* orthorhombic LaPb2Bi2 (space group No. 63), (010) surface: DFT-r2SCAN electron work function 3.58 eV
* Ta5W4 (space group I4/mmm), (110) surface: r2SCAN+rVV10 electron work function 4.97 eV